Computed values

Formula	Space group	Case	Functional	Remark	Result
CH₃O(ads) → CH₃(ads) + O(ads) on Al-terminated RuAl(100)	-	-	rev-vdW-DF2	this method missed its lab check	activation energy from the adsorbed reactant 1.75 eV
MoP	P6̄m2, hexagonal	unsupported 3.08-nm-thick nanosheet with (101̄0) faces, made, [0001] transport at 300 K, 22 atomic planes, top and bottom surfaces differ, upper one terminated by P	RPBE on rescaled r2SCAN geometries	not checked against measurements	Sharvin conductance per width GSh/W at a Fermi-level offset of -0.2 eV 25.2 G₀/nm; Sharvin conductance per width GSh/W at a Fermi-level offset of -0.1 eV 23.5 G₀/nm; Sharvin conductance per width GSh/W at a Fermi-level offset of +0.1 eV 22.3 G₀/nm; Sharvin conductance per width GSh/W at a Fermi-level offset of +0.2 eV 21.4 G₀/nm
AsBr + Br⁺ dissociation channel of isolated AsBr₂⁺	-	-	ωB97M-V//ωB97X-D3(BJ)	not checked against measurements	energy change on dissociation at 0 K 5.82 eV
CdMg₃Te₄	P4̄3m, cubic	point defect Mn_Cd, ordered alloy, chemical potentials referenced to the elemental phases	HSE06 hybrid DFT	a hybrid suits this metal reservoir poorly; not checked against measurements	energy of defect formation with the Fermi level at the gap centre -0.82 eV; most stable charge state with the Fermi level at midgap 0.00 e; E_f(q = 0, EF = E_VBM) -0.82 eV
reaction BaI₂(g) + e⁻ → BaI⁺(g) + I⁻(g) + e⁻	-	-	PBE0-D3(BJ)//ωB97X-D3(BJ)	not checked against measurements	thermochemical threshold Eth(0 K) 5.82 eV
the gas-phase dissociative electron attachment e⁻ + BH3(PMe3) → BH2(PMe3)⁻ + H	-	-	PBE0-D3(BJ)//ωB97X-D3(BJ)	not checked against measurements	thermochemical threshold Eth(0 K) 3.91 eV
Sr_i in a-SiCN:H ([H] = 39 at.%)	-	EF at midgap	PBEsol on r2SCAN geometries	not checked against measurements; the glass is a bond-switching model; no lower charge was tried	charge state with the lowest formation energy 0.00 e
LaF₃(0001) surface	-	reaction La(C2H5)* + F* + Zn(C2H5)2(g) → La(C2H5)2* + ZnF(C2H5)(g) at a top La atom (originally bonded to 9 F), simulation cell with a 1.33 nm² cross-section parallel to the surface	HSE06-D3(BJ)//r2SCAN+rVV10	not checked against measurements; a state may be metastable	ΔE_uptake of the ligand 1.73 eV
the first transition state in the aqueous cleavage of the Si-Ge bond of Si(SiH3)2(OH)-GeH3 (a cluster model of SiGe) by HF	-	3 further explicit waters, etchant at 1 mol/L, associative path; at this point: Si-F forms and 2 H transfers	B3LYP-D4/C-PCM	-	Si–Ge(leaving group) distance 2.518 Å; imag. freq. (abs. value) 266 cm^-1; Si-F distance (forming bond) 1.901 Å; entering group–reaction centre–leaving group angle 174 °
gaseous GeI3	-	name: triiodogermyl radical	B2GP-PLYP-D3(BJ)//ωB97X-D3(BJ)	not checked against measurements	first vertical ionization energy 8.14 eV; adiabatic IE 7.52 eV; electron affinity E(optimized neutral) − E(optimized anion) 3.69 eV
a free-standing (110) film of 8 cation layers cut from polar orthorhombic (Pca21) Hf0.5Zr0.5O2	-	polar axis c, Hf and Zr in alternate planes, at +3% biaxial strain, bare	HSE06 on r2SCAN+rVV10 geometries	not checked against measurements; the k-mesh can miss a band edge	electron affinity from the bulk CBM, averaged over both surfaces 1.21 eV
isolated neutral Hf–Bi diatomic system	-	lowest electronic state found, relative to the separated-atom limit	scalar-relativistic r2SCAN	not checked against measurements; lacks spin-orbit coupling, which matters here	pair interaction energy at an interatomic distance of 1.2 Å 147.5 eV; pair interaction energy at an interatomic distance of 1.3 Å 98.13 eV; pair interaction energy at an interatomic distance of 1.4 Å 65.69 eV; pair interaction energy at an interatomic distance of 1.5 Å 44.01 eV; pair interaction energy at an interatomic distance of 1.6 Å 29.25 eV; pair interaction energy at an interatomic distance of 1.8 Å 12.11 eV
dissociation of RhF₄ into RhF₃ and F in the gas phase	-	-	ωB97M-V//ωB97X-D3(BJ)	not checked against measurements	bond dissociation energy at 0 K 2.54 eV
Si(100)-(2×1) with two Cl atoms per dimer, one at each end	-	C atom (in C4H10AlO; bonded to 3 H and C; one of 2 alike) of reacted AlMe2(OiPr) (split into C4H10AlClO (with Cl from the slab, with no bond to the surface) and CH3 (on Si)), areal coverage of 0.85 per square nanometer	r2SCAN+rVV10	other products may be lower	bond length d(C-H) 1.09 Å; carbon–carbon bond length 1.52 Å; vertical offset Δz from the highest non-H atom of the pre-adsorption surface 3.2 Å
non-crystalline Ta₂O₅ with 4.7 surface OH groups per square nanometer	-	reaction Hf(NEtMe)4 → Hf(NEtMe)3* + NEtMe* (Hf(NEtMe)4 = tetrakis(ethylmethylamido)hafnium), in-plane cell area 1.27 nm², pressure of the gas 10 Pa	transition-state theory on r2SCAN+rVV10	this method missed its lab check on sticking probabilities; crowded by its periodic images; one patch of a glass that a learned potential made; other bonds change too; the product can fall back, so it assumes a further step that takes 1 s; the slab has a lower form; with estimated vibrations	log10 of the site-normalized net reaction rate in s⁻¹ at 150 °C, with competing channels neglected -3.6; log10 of the site-normalized net reaction rate in s⁻¹ at 250 °C, with competing channels neglected -3.0; log10 of the site-normalized net reaction rate in s⁻¹ at 350 °C, with competing channels neglected -4.8; log10 of the site-normalized net reaction rate in s⁻¹ at 450 °C, with competing channels neglected -6.7
N dopant at the O site of amorphous Ga-Zn-O with cation ratio Ga:Zn = 1:5	-	O site originally coordinated by Ga (1.82 Å) and three Zn (1.96, 2.02, 2.38 Å), EF at the CBM, referenced to ½N₂ and ½O₂	HISS	a learned potential made the glass; not checked against measurements, and a related check on crystals missed; one site in one model	energy of formation for charge state +1 6.35 eV; energy of formation for charge state -1 3.18 eV